First-principles data

According to GGA-PBEsol, a neutral Te vacancy in ZnTe (I-4m2) (under +1.5% of biaxial strain in the (001) plane, 32-atom cell, Zn-rich) has a formation energy of 2.37 eV.
According to MACE-MPA-0+D3(BJ) (machine-learned potential), the neutral hydrogen interstitial (H_i) in Nb2TaK3O9 (Amm2, No. 38) (30-atom cell, from the pure elements) has a formation energy of -0.08 eV.